First-principles data

Crystal; Case; Theory; Remark; Mean length of the stretching bonds [Å]
amorphous SiO2 surface with 4.1 OH groups per nm²; band of the antisymmetric C-H stretch of CH2 bonded to C and N (one mode per cell) at the reacting site after the step O-H* + (O)2Hf(NEtMe)2* → (O)3Hf(NEtMe)* + HNEtMe (earlier: Hf(NEtMe)4 binds at O-H and loses NEtMe as HNEtMe, then the grafted group loses NEtMe as HNEtMe to another O-H), supercell cross-section 1.5 nm²; rev-vdW-DF2; "one small patch, and a learned potential made the glass; the product may have lower forms"; 1.106